DFT results

InSbS3 [Cmc21], +2.4% uniaxial strain along [010] / rVV10 (remark: without LO-TO splitting) / highest zone-center phonon frequency 294 cm-1
cubic Ir2TaMg [Fm-3m] / CHGNet 0.3.0 (machine-learned potential) (remark: without LO-TO splitting) / highest zone-center phonon frequency 187 cm-1
rhombohedral ordered HgSe0.2Te0.8 [R3m] / r2SCAN (remark: without LO-TO splitting) / highest zone-center phonon frequency 158 cm-1
tetragonal AlCaSr2 [P4mm] / PBEsol (remark: without LO-TO splitting) / highest zone-center phonon frequency 200 cm-1